{"compound": "freestanding anatase-phase (I41/amd) TiO2 nanosheet with (101) faces and 6 cation layers", "system": "1 Al_Ti and 1 H_i in a bare 2×1 cell of 39 Å², dopants in the innermost layers", "method": "r2SCAN+rVV10", "remark": "not checked against measurements", "mean effective coordination number (ECoN) of Al": 5.9, "avg. bond length (Al) [angstrom]": 1.896, "mean Bader charge qB of aluminum [e]": 2.53, "nearest Al–H separation [angstrom]": 2.28, "mean Δ(bond vector) far from dopants [angstrom]": 0.01}